Computed values

Q: What does r²SCAN+rVV10 give for As2Ni5Sn (Immm)?
A: The density of states within about 0.2 eV of the Fermi level is 0.636 states/eV per atom.

Task: estimate the rMGGAC result for IrRhGe4 (P4/mmm) (on the lattice of IrRhSn4).
Answer: density of states within about 0.2 eV of the Fermi level 0.454 states/eV per atom

Q: What does HSE06 hybrid DFT give for Sc2AsTe (R-3m)?
A: The density of states within about 0.2 eV of the Fermi level is 0.374 states/eV per atom and the mean Fermi velocity is 5.752 10⁵ m/s.

Task: estimate the r2SCAN meta-GGA result for TiPt8 (I4/mmm) (-1% uniaxial strain along [110]).
Answer: density of states within about 0.2 eV of the Fermi level 0.890 states/eV per atom, energy relative to the unstrained cell 0.867 meV/atom and uniaxial stress, positive in tension -1.832 GPa

Task: estimate the r2SCAN meta-GGA result for Co2NiSi5Ti (P3m1) (uniaxially strained by +1.6% along [11-20], zero transverse strain).
Answer: density of states within about 0.2 eV of the Fermi level 0.373 states/eV per atom, energy relative to the unstrained cell 2.907 meV/atom and uniaxial stress, positive in tension 4.559 GPa

Q: What does PBEsol+SOC give for BPd3Sc (Pm-3m)?
A: The density of states within about 0.2 eV of the Fermi level is 0.725 states/eV per atom.

Task: estimate the DFT (PBEsol) result for AlB2-type B2Ti (P6/mmm).
Answer: density of states within about 0.2 eV of the Fermi level 0.134 states/eV per atom

Q: What does DFT-LDA give for Co2Sb3 (R-3c)?
A: The density of states within about 0.2 eV of the Fermi level is 0.806 states/eV per atom.